Simulation summary

crystal & system & theory & result \\
\hline
the second transition state in the aqueous cleavage of the Ti-O bond of TiF3-OTi(OH)3 (a cluster model of TiO2) by F⁻ & 3 further explicit waters, etchant at 1 mol/L, a path on which the metal first binds the new group; at this point: 3 H transfers & ωB97M-V/SMD//B3LYP-D4 & Ti(central)–O(leaving) Wiberg index 0.81; partial charge on the central Ti from IAO population analysis 1.60 e; IAO charge on the leaving O -0.82 e \\
reaction intermediate for cleavage of the Ti–O bond in Ti(OH)$_{3}$-OTi(OH)$_{3}$ (TiO$_{2}$ cluster model) by H$_{2}$SO$_{4}$ in aqueous solution & 3 further explicit waters, etchant at 1 mol/L, its parts already together, a path on which the metal first binds the new group; at this point: with the bond whole and a new group other than water on the metal & ωB97M-V/SMD//B3LYP-D4 & Ti(central)–O(leaving) Wiberg index 0.47; partial charge on the central Ti from IAO population analysis 1.49 e; IAO charge on the leaving O -0.76 e \\
second transition state in the aqueous cleavage of the Ti-O bond of Ti(OH)2F-OTi(OH)3 (a cluster model of TiO2) by H2O2 (keeping its O-O bond) & 3 further explicit waters, etchant at 1 mol/L, a path on which the metal first binds the new group; at this point: H transfer & ωB97M-V/SMD//B3LYP-D4 & Ti(central)–O(leaving) Wiberg index 0.97; partial charge on the central Ti from IAO population analysis 1.54 e; IAO charge on the leaving O -0.74 e \\
the intermediate in the aqueous cleavage of the Ti-O bond of Ti(OH)3-OTi(OH)3 (a cluster model of TiO2) by Cl⁻ & 3 further explicit waters, etchant at 1 mol/L, a path on which the metal first binds the new group; at this point: with the bond whole and a new group other than water on the metal & ωB97M-V/SMD//B3LYP-D4 & Ti(central)–O(leaving) Wiberg index 0.45; partial charge on the central Ti from IAO population analysis 1.35 e; IAO charge on the leaving O -0.80 e; Wiberg bond order (WBO) of the new titanium–chlorine bond 0.60 \\
first saddle point along the reaction coordinate for Ti–O cleavage by H$_{2}$PO$_{4}$⁻ in water (TiO$_{2}$ modeled as a Ti(OH)$_{3}$-OTi(OH)$_{3}$ cluster) & 3 further explicit waters, etchant at 1 mol/L, a path on which the metal first binds the new group; at this point: Ti-O forms & ωB97M-V/SMD//B3LYP-D4 & Ti(central)–O(leaving) Wiberg index 0.88; partial charge on the central Ti from IAO population analysis 1.49 e; IAO charge on the leaving O -0.77 e; WBI of the forming Ti–O bond 0.07 \\
the second transition state in the aqueous cleavage of the Ti-O bond of TiF3-OTi(OH)3 (a cluster model of TiO2) by H3PO4 & 3 further explicit waters, etchant at 1 mol/L, a path on which the metal first binds the new group; at this point: H transfer & ωB97M-V/SMD//B3LYP-D4 & Ti(central)–O(leaving) Wiberg index 0.51; partial charge on the central Ti from IAO population analysis 1.62 e; IAO charge on the leaving O -0.79 e \\
the transition state in the aqueous cleavage of the Ti-O bond of Ti(OH)3-OTi(OH)3 (a cluster model of TiO2) by water (helped by NH3) & 3 further explicit waters, etchant at 1 mol/L, hydrolysis; at this point: Ti-O breaks & ωB97M-V/SMD//B3LYP-D4 & Ti(central)–O(leaving) Wiberg index 0.08; partial charge on the central Ti from IAO population analysis 1.50 e; IAO charge on the leaving O -0.84 e \\
initial intermediate in aqueous-phase Ti–O bond breaking by HCl in the TiF$_{3}$–OTi(OH)$_{3}$ cluster model of TiO$_{2}$ & 3 further explicit waters, etchant at 1 mol/L, its parts already together, a path on which the metal first binds the new group; at this point: with the bond whole and a new group other than water on the metal & ωB97M-V/SMD//B3LYP-D4 & Ti(central)–O(leaving) Wiberg index 1.16; partial charge on the central Ti from IAO population analysis 1.54 e; IAO charge on the leaving O -0.71 e; Wiberg bond order (WBO) of the new titanium–chlorine bond 0.55 \\
third transition state in the aqueous cleavage of the Ti-O bond of Ti(OH)3-OTi(OH)3 (a cluster model of TiO2) by HF2⁻ with NH4⁺ & 3 further explicit waters, etchant at 1 mol/L, its parts already together, a path on which the metal first binds the new group; at this point: Ti-O breaks & ωB97M-V/SMD//B3LYP-D4 & Ti(central)–O(leaving) Wiberg index 0.04; partial charge on the central Ti from IAO population analysis 1.58 e; IAO charge on the leaving O -0.78 e \\
TS2 (Ti(OH)$_{3}$-OTi(OH)$_{3}$ + H$_{3}$PO$_{4}$, Ti–O cleavage, TiO$_{2}$ cluster model, aq.) & 3 further explicit waters, etchant at 1 mol/L, a path on which the metal first binds the new group; at this point: Ti-O forms & ωB97M-V/SMD//B3LYP-D4 & Ti(central)–O(leaving) Wiberg index 1.05; partial charge on the central Ti from IAO population analysis 1.50 e; IAO charge on the leaving O -0.69 e; WBI of the forming Ti–O bond 0.05 \\
fourth transition state in the aqueous cleavage of the Ti-O bond of Ti(OH)3-OTi(OH)3 (a cluster model of TiO2) by two HF & 3 further explicit waters, etchant at 1 mol/L, its parts already together, a path on which the metal first binds the new group; at this point: H transfer & ωB97M-V/SMD//B3LYP-D4 & Ti(central)–O(leaving) Wiberg index 0.56; partial charge on the central Ti from IAO population analysis 1.48 e; IAO charge on the leaving O -0.82 e \\
the second intermediate in the aqueous cleavage of the Ti-O bond of Ti(OH)3-OTi(OH)3 (a cluster model of TiO2) by HCl & 3 further explicit waters, etchant at 1 mol/L, its parts already together, a path on which the metal first binds the new group; at this point: with the bond whole and a new group other than water on the metal & ωB97M-V/SMD//B3LYP-D4 & Ti(central)–O(leaving) Wiberg index 0.39; partial charge on the central Ti from IAO population analysis 1.41 e; IAO charge on the leaving O -0.80 e; Wiberg bond order (WBO) of the new titanium–chlorine bond 0.68 \\